According to PBEsol ΔSCF on r2SCAN+rVV10 geometries, a surface Ru atom (bonded to H, 6 Al and 4 Ru; level with the adsorbate-free surface's top heavy atom) beside reacted SiH2 (split into SiH (on Ru) and H (on Ru)) on clean (110) surface of RuAl (areal coverage of 1.00 per square nanometer) (remark: its lab check passed, but had no case like this; other products may be lower) has a Ru 3d5/2 BE shift from the substrate signal of -0.07 eV.